[r2SCAN+rVV10] ordered Ag3Sn1.5Ge2Si1.5P6 in R3, (10-11) face (remark: may be polar): E_surf = 1.00 J m⁻²
[DFT-r2SCAN] Pd3PtAl4 in I4/mmm, (103) face: E_surf = 1.46 J m⁻²
[r2SCAN+rVV10] PtSiS3 in C2/m, (001) surface: VBM depth below vacuum = 6.04 eV
[DFT-r2SCAN] YAlO in P4/nmm: ρ_calc = 3.74 g/cm³, energy above the convex hull of competing phases = 204 meV per atom, cohesive energy Ec = 5.68 eV per atom, electronic DOS g(EF) = 0.34 per eV per atom
[r2SCAN+rVV10] Tl4In8Sn3Te19 in C2: ρ_calc = 6.12 g/cm³, cohesive energy Ec = 2.95 eV per atom
[DFT-r2SCAN] CdGe8S in R3m, (01-12) face (remark: may be polar): E_surf = 0.98 J m⁻²
[DFT-r2SCAN] ZrNb8 in P-31m: B0 = 159 GPa
[r2SCAN+D4] Zr in R-3m, (10-11) face: E_surf = 1.80 J m⁻²; vs observed: Zr (α (hcp), P63/mmc): mean surface energy 1.9 J/m²
[r2SCAN+rVV10] PbSn3O8 in C222: G = 45 GPa, E-modulus = 123 GPa
[DFT-HSE06] InAsS3 in Cmc21: calculated VBM–CBM gap = 1.52 eV
[Boltzmann equation in PET-MAD, on a structure that the potential relaxed and DFT didn't] LiMgTiTaIr4 in P4/mmm, temperature: 300: average lattice thermal conductivity at 300 K from the Boltzmann transport equation with a machine-learned potential = 12.72 W/m·K, MLIP-BTE lattice thermal conductivity κL in the best-conducting direction at 300 K = 13.05 W/m·K, smallest eigenvalue of κ_lat (ML potential, phonon BTE, T = 300 K) = 12.06 W/m·K, lattice thermal conductivity anisotropy ratio κ_max/κ_min at 300 K (BTE, machine-learned potential) = 1.08, average lattice thermal conductivity without isotope scattering at 300 K from the Boltzmann transport equation with a machine-learned interatomic potential = 12.94 W/m·K, mean relative phonon linewidth at 300 K (BTE, machine-learning potential) = 0.55 %
[r2SCAN+rVV10, from the optical spectrum] Li5In10As in P4/mmm: ħω_p (Drude) = 6.10 eV
[Boltzmann equation in r2SCAN+rVV10] GaIrSe3 in Pnma, temperature: 300: average lattice thermal conductivity at 300 K (r2SCAN+rVV10) = 13.7 W/m·K, smallest principal value of the lattice thermal conductivity tensor at 300 K from the Boltzmann transport equation with r²SCAN = 5.46 W/m·K, κL anisotropy (max/min) at 300 K from the r²SCAN phonon BTE = 5.50, average phonon broadening relative to mode frequency at 300 K from the BTE with the r2SCAN functional = 0.47 %, r2SCAN BTE coherent share of κ_lat at 300 K = 0.56 %
[r2SCAN's bands fitted to HSE06's (with spin-orbit coupling)] CuTaWSe4 in Pmn21, temperature: 600, bands: hse06, carriers: holes, doping: 19: HSE06 band gap of the underlying bands, including spin–orbit coupling = 0.84 eV
[DFT-r2SCAN] BeSiN2 in Pmc21: ρ_calc = 3.26 g/cm³, energy above the convex hull of competing phases = -139 meV per atom, cohesive energy Ec = 5.91 eV per atom; vs observed: BeSiN2 (wurtzite, P63mc): density 3.24 g/cm³ (calculated from lattice parameters, X-ray)
[DFT-r2SCAN] Fe2NiSi in Fm-3m, (111) face: E_surf = 1.50 J m⁻²